Computed values

Formula  Space group  Case  Theory  Remark  Result
monoclinic HfO2  No. 14  Cu in an interstitial position, charge state +1  r2SCAN meta-GGA  such values missed their lab check  initial-state chemical shift of the oxygen 1s binding energy for one atom 3.1 Å from the centre of the defect, referenced to the perfect lattice 0.29 eV; initial-state chemical shift of the oxygen 1s binding energy for one atom 3.3 Å from the centre of the defect, referenced to the perfect lattice 0.20 eV
monoclinic ZrO2  No. 14  H in an interstitial position adjacent to an O interstitial, charge state -1  r2SCAN meta-GGA  such values missed their lab check  initial-state ΔEB(O 1s), defective minus perfect crystal, for a single atom 2.8 Å from the defect centre (lower signed value of 2 site types there) -0.38 eV; initial-state ΔEB(O 1s) w.r.t. perfect crystal (one atom at r = 2.8 Å from defect center, higher-valued of 2 site types at this r) -0.14 eV; initial-state chemical shift of the oxygen 1s binding energy for one atom 2.9 Å from the centre of the defect, referenced to the perfect lattice -0.13 eV; initial-state chemical shift of the oxygen 1s binding energy for one atom 4.3 Å from the centre of the defect, referenced to the perfect lattice -0.27 eV
α-quartz SiO2  -  Si-site Ge, charge state 0  r2SCAN meta-GGA  such values missed their lab check  ΔEB(O 1s) relative to the perfect crystal (initial state, mean of 4 atoms 1.7 Å from the defect centre) 0.22 eV; ΔEB(O 1s) relative to the perfect crystal (initial state, mean of 4 atoms 3.5 Å from the defect centre) 0.05 eV; ΔEB(O 1s) relative to the perfect crystal (initial state, mean of 2 atoms 3.6 Å from the defect centre) 0.02 eV; initial-state chemical shift of the oxygen 1s binding energy for one atom 4.0 Å from the centre of the defect, referenced to the perfect lattice 0.01 eV
ZnGaInO4  No. 10  Ga-site Ti, +1 charge state, Ga and Zn arranged in ordered rows  r2SCAN meta-GGA  such values missed their lab check  initial-state chemical shift of the oxygen 1s binding energy for one atom 1.8 Å from the centre of the defect, referenced to the perfect lattice 0.67 eV; initial-state ΔEB(O 1s), defective minus perfect crystal, for a single atom 1.9 Å from the defect centre (lower signed value of 2 site types there) 0.51 eV; O 1s BE(defective) − BE(pristine), initial state only, 2-atom mean for the higher-valued of 2 kinds of site at 1.9 Å from the defect centre 0.65 eV; initial-state chemical shift of the oxygen 1s binding energy for one atom 2.2 Å from the centre of the defect, referenced to the perfect lattice 0.64 eV; ΔEB(O 1s) relative to the perfect crystal (initial state, mean of 2 atoms 3.9 Å from the defect centre) 0.49 eV
alpha-Al2O3  No. 167  O-site Te, charge state 0  r2SCAN meta-GGA  such values missed their lab check  average initial-state O 1s core-level shift (CLS, binding-energy scale) from pristine bulk for 2 atoms in the shell 2.8 Å from the defect center, lower in value of the shell's 2 environments -0.48 eV; O 1s BE(defective) − BE(pristine), initial state only, 2-atom mean for the higher-valued of 2 kinds of site at 2.8 Å from the defect centre -0.15 eV; initial-state O 1s core-level binding-energy shift relative to the perfect crystal, averaged over 2 atoms 2.9 Å from the defect center (3rd highest value among 3 site types at that distance) -0.46 eV; mean initial-state O 1s binding energy shift from the pristine crystal for 2 atoms at 2.9 Å from the defect centre, 2nd highest in value of 3 inequivalent sets there -0.04 eV; O 1s EB(defective) − EB(pristine), initial state only, 2-atom average for the highest-valued of 3 kinds of site at 2.9 Å from the defect centre 0.14 eV; initial-state chemical shift of the oxygen 1s binding energy for one atom 3.0 Å from the centre of the defect, referenced to the perfect lattice 0.11 eV
beta-Ga2O3  No. 12  Ga-site Na, -2 charge state, on the gallium site with 6 oxygen neighbors between 1.94 and 2.07 Å  r2SCAN meta-GGA  such values missed their lab check  initial-state chemical shift of the oxygen 1s binding energy for one atom 2.1 Å from the centre of the defect, referenced to the perfect lattice -1.81 eV; average initial-state O 1s core-level shift (CLS, binding-energy scale) from pristine bulk for 2 atoms in the shell 2.2 Å from the defect center, lower in value of the shell's 2 environments -1.73 eV; initial-state ΔEB(O 1s) w.r.t. perfect crystal (one atom at r = 2.2 Å from defect center, higher-valued of 2 site types at this r) -1.47 eV; ΔEB(O 1s) relative to the perfect crystal (initial state, mean of 2 atoms 2.3 Å from the defect centre) -1.38 eV; initial-state chemical shift of the oxygen 1s binding energy for one atom 3.4 Å from the centre of the defect, referenced to the perfect lattice -0.51 eV
bixbyite In2O3  No. 206  indium–oxygen divacancy, -1 charge state, on the indium site with 6 oxygen neighbors between 2.13 and 2.23 Å  r2SCAN meta-GGA  such values missed their lab check  initial-state ΔEB(O 1s), defective minus perfect crystal, for a single atom 2.4 Å from the defect centre (lower signed value of 2 site types there) -1.21 eV; initial-state ΔEB(O 1s) w.r.t. perfect crystal (one atom at r = 2.4 Å from defect center, higher-valued of 2 site types at this r) -0.86 eV; initial-state chemical shift of the oxygen 1s binding energy for one atom 2.8 Å from the centre of the defect, referenced to the perfect lattice -1.29 eV; initial-state chemical shift of the oxygen 1s binding energy for one atom 3.0 Å from the centre of the defect, referenced to the perfect lattice -1.34 eV; initial-state chemical shift of the oxygen 1s binding energy for one atom 3.3 Å from the centre of the defect, referenced to the perfect lattice 0.34 eV; initial-state ΔEB(O 1s), defective minus perfect crystal, for a single atom 3.5 Å from the defect centre (lower signed value of 2 site types there) -1.37 eV
ZrHfO4  No. 7  H in an interstitial position, polar orthorhombic, layer-by-layer Hf/Zr ordering on (001), defect charge +1  r2SCAN meta-GGA  such values missed their lab check  initial-state chemical shift of the oxygen 1s binding energy for one atom 1.0 Å from the centre of the defect, referenced to the perfect lattice 1.85 eV; initial-state chemical shift of the oxygen 1s binding energy for one atom 2.0 Å from the centre of the defect, referenced to the perfect lattice 0.27 eV; initial-state chemical shift of the oxygen 1s binding energy for one atom 2.2 Å from the centre of the defect, referenced to the perfect lattice 0.18 eV; ΔEB(O 1s) relative to the perfect crystal (initial state, mean of 3 atoms 2.5 Å from the defect centre) 0.14 eV; initial-state chemical shift of the oxygen 1s binding energy for one atom 2.7 Å from the centre of the defect, referenced to the perfect lattice 0.15 eV; initial-state chemical shift of the oxygen 1s binding energy for one atom 3.0 Å from the centre of the defect, referenced to the perfect lattice 0.09 eV
tetragonal rutile SnO2  -  Sn-site Os, charge state +2  r2SCAN meta-GGA  such values missed their lab check  ΔEB(O 1s) relative to the perfect crystal (initial state, mean of 2 atoms 1.9 Å from the defect centre) 2.14 eV; ΔEB(O 1s) relative to the perfect crystal (initial state, mean of 4 atoms 2.0 Å from the defect centre) 1.58 eV; ΔEB(O 1s) relative to the perfect crystal (initial state, mean of 4 atoms 3.6 Å from the defect centre) 0.58 eV; ΔEB(O 1s) relative to the perfect crystal (initial state, mean of 2 atoms 4.6 Å from the defect centre) 0.84 eV